formula & case & theory & remark & net magnetic moment (spin only) in charge state 0 [μ_B] & min. Ga-Zn distance across vacancy (charge state 0) [Å] \\
\hline
V_O near the a-HfO$_2$/a-InGaZn$_4$O$_7$ interface & 4.0 Å from interface 2 in a-InGaZn$_4$O$_7$, coordinated by 1 Ga and 2 Zn & DFT-HSE06 & one site in one model & 0.00 & 2.60 \\